Simulation summary

Q: What does r2SCAN meta-GGA give for Rb2GeF6 (rubidium hexafluorogermanate) (P-3m1)?
A: The elastic constant (C11) is 59.9 GPa, the elastic constant (C12) is 22.7 GPa, the elastic constant (C13) is 16.9 GPa, the elastic constant (C33) is 44.2 GPa, the elastic constant (C44) is 13.3 GPa and the elastic constant (C14) is -4.6 GPa.

Q: What does r2SCAN meta-GGA give for NaSH (sodium hydrosulfide) (P21/m)?
A: The elastic constant (C44) is 9.7 GPa, the elastic constant (C55) is 12.8 GPa, the elastic constant (C66) is 14.2 GPa, the elastic constant (C15) is 2.5 GPa, the elastic constant (C25) is -6.2 GPa and the elastic constant (C35) is 1.1 GPa.

Q: What does r²SCAN+rVV10 give for ZnInAlTe2Se2 (P1)?
A: The elastic constant (C24) is -6.3 GPa, the elastic constant (C25) is 0.6 GPa, the elastic constant (C26) is 1.1 GPa, the elastic constant (C34) is -7.4 GPa, the elastic constant (C35) is -0.6 GPa and the elastic constant (C36) is -0.1 GPa.

Q: What does r2SCAN meta-GGA give for CoNiPd2As2 (Ibam)?
A: The elastic constant (C11) is 195 GPa, the elastic constant (C12) is 139 GPa, the elastic constant (C13) is 147 GPa, the elastic constant (C22) is 280 GPa, the elastic constant (C23) is 138 GPa and the elastic constant (C33) is 191 GPa.

Task: estimate the r2SCAN meta-GGA result for BaSrBiSbO6 (P-1).
Answer: elastic constant (C24) -1.2 GPa, elastic constant (C25) 6.7 GPa, elastic constant (C26) 7.2 GPa, elastic constant (C34) 8.2 GPa, elastic constant (C35) -4.4 GPa and elastic constant (C36) 3.7 GPa

Q: What does r²SCAN+rVV10 give for C13H17N3O (aminophenazone) (Cc)?
A: The elastic constant (C44) is 8.9 GPa, the elastic constant (C55) is 5.3 GPa, the elastic constant (C66) is 5.5 GPa, the elastic constant (C15) is -0.4 GPa, the elastic constant (C25) is -1.5 GPa and the elastic constant (C35) is 0.5 GPa.

Task: estimate the r2SCAN meta-GGA result for TaPdAu (Imm2).
Answer: elastic constant (C44) 130 GPa, elastic constant (C55) 64.4 GPa and elastic constant (C66) 122 GPa

Task: estimate the r²SCAN+rVV10 result for V2O5 (vanadium pentoxide) (C2/m).
Answer: elastic constant (C44) 34.2 GPa, elastic constant (C55) 43.6 GPa, elastic constant (C66) 47.8 GPa, elastic constant (C15) 9.1 GPa, elastic constant (C25) -3.8 GPa and elastic constant (C35) -3.1 GPa

Q: What does r²SCAN+U give for Rb2Ni(H2P2O7)2·2H2O (P-1)?
A: The elastic constant (C44) is 11.9 GPa, the elastic constant (C55) is 7.3 GPa, the elastic constant (C66) is 9.1 GPa, the elastic constant (C14) is -0.1 GPa, the elastic constant (C15) is 2.6 GPa and the elastic constant (C16) is 7.3 GPa.

Task: estimate the r2SCAN meta-GGA result for MnPd6Pt (Fm-3m).
Answer: elastic constant (C11) 241 GPa, elastic constant (C12) 160 GPa and elastic constant (C44) 89.1 GPa

Task: estimate the r²SCAN+U+rVV10 result for MgV6O5F19 (P1).
Answer: elastic constant (C45) 0.1 GPa, elastic constant (C46) -0.7 GPa and elastic constant (C56) 0.6 GPa

Q: What does r2SCAN meta-GGA give for La2YTaO7 (Cmcm)?
A: The elastic constant (C44) is 97.9 GPa, the elastic constant (C55) is 80.2 GPa and the elastic constant (C66) is 62.7 GPa.